r2SCAN on HSE06 geometries gives silicon on the carbon site (Si_C) in 4H-SiC (4H polytype, charge +1, spin 1/2, on the quasi-cubic site of C, about C1 symmetry, nucleus: C with 4 Si at 1.87 to 1.91 Å, 3.11 Å from the atom with the most spin, mean of 2 alike) a spin-up minus spin-down electron count in the atom's Voronoi cell of 0.105 electrons.

B3LYP-D4/C-PCM gives the second intermediate in the aqueous cleavage of the Si-O bond of SiF3-OSi(OH)3 (a cluster model of SiO2) by two HF (3 further explicit waters, etchant at 1 mol/L, its parts already together, associative path; at this point: adduct) a Si–O_LG distance (LG: leaving group) of 1.830 angstrom.

transition-state theory on ωB97M-V//r2SCAN+rVV10 gives the reaction N-H* + ZrCp(NMe2)3 → N-Zr(C5H5)(NMe2)2* + HNMe2 (ZrCp(NMe2)3 = (cyclopentadienyl)tris(dimethylamido)zirconium) on amorphous Si3N4 with 4.3 NH2 and 4.3 NH per nm² (1.16 nm² cell, gas at 10 Pa) (remark: r2SCAN+rVV10 missed its lab check on sticking probabilities; its edge-sharing tetrahedra may be unusually reactive; one patch of a glass that a learned potential made; the slab has a lower form) an Arrhenius activation energy of the surface reaction starting from the adsorbed state at 250 °C of 0.49 eV, a base-10 logarithm of the unimolecular rate constant from the adsorbed state in s⁻¹ at 250 °C of 6.2, a lg(k_rev/s⁻¹), T = 250 °C of 8.2 and a log10 of the reactive sticking coefficient at 250 °C of -2.3.

DFT-r2SCAN predicts that an O vacancy with added N near the interface of amorphous HfO2 on amorphous InGaZn4O7 (0.9 Å into the amorphous InGaZn4O7 from interface 2) (remark: one site in one model; includes a wider rearrangement of the stack; not checked against measurements) has a binding energy of N relative to a free N atom (positive if bound), charge state +1 before and after binding of 4.24 eV and an energy required to remove the N atom to a free atom, with the Fermi level at midgap of amorphous InGaZn4O7 of 6.10 eV.

DFT-PBEsol predicts that the band of the Ru-O stretch of O bonded to Mo and Ru (the lower in wavenumber of 2 such; one mode per cell) at the reacting site after the step MoO2Cl2 → MoO2Cl* + Cl* on adsorbate-free Ru(0001) (lateral cell size 1.0 nm²) (remark: not checked against measurements; the product may have lower forms) has an infrared intensity per cell for polarization perpendicular to the surface of 4.7 km/mol.

DFT-PBEsol predicts that the Σ3 (112)[1-10] symmetric tilt CSL boundary in CsCl-type NiAl with Ni substituted by Ag (one segregated atom for every 0.80 nm² of boundary) (remark: not checked against measurements) has a solute binding energy at the most stable site relative to a substitutional site in bulk NiAl, negative if bound of -0.32 eV.

HSE06 + Boltzmann transport with a constant mean free path predicts that Y3Cu4Ge4 (yttrium copper germanide) [Immm] (structure optimized with r2SCAN, axes chosen so that c > b > a) (remark: the same calculation in r2SCAN missed its lab check; so anisotropic that a polycrystal's value can lie far from the mean) has an ordinary Hall coefficient R0 at 295 K in a weak field parallel to a (negative for electron-like carriers) of 5.36 ×10⁻¹⁰ m³/C, an ordinary Hall coefficient R0 at 295 K in a weak field parallel to b (negative for electron-like carriers) of 9.24 ×10⁻¹⁰ m³/C, a weak-field ordinary Hall constant at 295 K for a c-axis field (positive if hole-like) of 12.1 ×10⁻¹⁰ m³/C and an ordinary ⟨RH⟩ (295 K, B → 0, orientation average) of 8.89 ×10⁻¹⁰ m³/C.

LAK on r2SCAN geometries predicts that an O atom (neighbours Zn at 1.93 Å (which has 4 O), Zn at 2.01 Å (4 O), Zn at 2.10 Å (4 O), In at 2.19 Å (4 O); 3.07 Å from the defect) at an O vacancy (charge +1; the missing O was bonded to 3 In; nearest metals In at 1.9 Å, In at 2.2 Å, In at 2.9 Å, Zn at 3.1 Å and Zn at 3.2 Å) in a-In-Zn-O (cation ratio In:Zn = 1:5) (remark: a learned potential made the glass; it may ionize in a larger cell; this form is never the stable one in HSE06) has a l = 0 component of the spin population in the atom's PAW augmentation sphere of 0.010 electrons and a p spin population ρp inside the atom's PAW sphere of 0.085 electrons.

DFT-r2SCAN gives an H atom (neighbours In at 1.80 Å (which has 5 O), In at 2.36 Å (6 O); nearest O at 2.55 and 2.57 Å) at an O vacancy holding one H (charge +1; as H on metal; the missing O was bonded to 2 In and 2 Ga; nearest metals In at 2.0 Å, Ga at 2.3 Å, In at 2.3 Å, Ga at 2.4 Å and In at 2.9 Å) in a-In–Ga–Zn–O with cation ratio In:Ga:Zn = 3:2:1 (remark: such values missed their lab check, which had only other elements; a learned potential made the glass) a nuclear quadrupole coupling constant C_Q of ²H of 0.050 MHz and a quadrupolar asymmetry parameter ηQ of 0.15.

DFT-r2SCAN predicts that an In atom (bonded to 5 O; 3.67 Å from the defect) at an O vacancy (charge 0; the missing O was bonded to 1 In and 3 Zn; nearest metals In at 1.7 Å, Zn at 1.8 Å, Zn at 1.9 Å, Zn at 2.3 Å and Zn at 3.4 Å) in amorphous In-Zn oxide (In:Zn = 1:3) (remark: such values missed their lab check, which had only other elements; a learned potential made the glass) has a ¹¹⁵In NQCC (C_Q) of 304 MHz and a quadrupolar asymmetry parameter ηQ of 0.15.

DFT-PBEsol gives Be-doped rock-salt MgO (1 Be replacing Mg in 16 formula units) (T = 0 K, single domain, constant-strain conditions, stress-free R3m geometry, pseudo-cubic c ≥ b ≥ a) (remark: not checked against measurements; r2SCAN+rVV10 misses the rise in permittivity seen in real (Be,Mg)O films) a large-signal permittivity along c over ±1 MV/cm of 10.5, an induced polarisation along the c axis at 1 MV/cm of 0.84 μC/cm2 and an energy-storage density W at E = 1 MV/cm (E ∥ c) of 0.42 J/cm³.

r2SCAN ΔSCF predicts that an oxygen vacancy (V_O) in low quartz (SiO2) (charge 0, atom: O with 2 Si at 1.61 Å, 3.5 Å from the defect) (remark: such values missed their lab check) has an O 1s XPS chemical shift relative to the defect-free host of -0.10 eV, an initial-state term of ΔEB(O 1s) (defective minus perfect crystal) of -0.10 eV and a final-state relaxation contribution to the O 1s BE shift from the perfect-lattice value of 0.00 eV.

r2SCAN + SOC gives 6R-CaGe2 (cell and coordinates from the r²SCAN meta-GGA) a mean Fermi velocity vF of 4.60 ×10⁵ m/s.

RPBE-D3//r2SCAN+rVV10 gives atomic Cl adsorbed on fluorinated monoclinic HfO2(-111), with 18.3 F per nm² (θ = 0.76 nm⁻²) (remark: not checked against measurements; the surface is metastable, as it has a lower form; a bond of the surface opens) an adsorption energy, defined as E(adsorbate/surface) − E(surface) − E(free adsorbate) of -0.16 eV and an E_ads (vs. ½ Cl2) of 1.13 eV.

HSE06 (relaxed in HSE06) predicts that substitutional N on the O site in amorphous In-Ga-O (In:Ga = 3:1) (O site originally coordinated by two Ga (1.81, 1.99 Å) and one In (2.10 Å), Fermi level at the CBM, referenced to ½N2 and ½O2) (remark: a learned potential made the glass; not checked against measurements, and a related check on crystals missed; one site in one model) has an E_f (q = +1) of 4.65 eV and an E_f (q = 0) of 4.65 eV.

DD-RSH-CAM gives an interstitial sodium atom (Na_i) in cubic Sc2O3 (remark: this charge state isn't settled) a nearest-neighbour Na–O distance, charge state -1 of 2.18 angstrom and a nearest-neighbour Na–O distance, charge state -2 of 2.19 angstrom.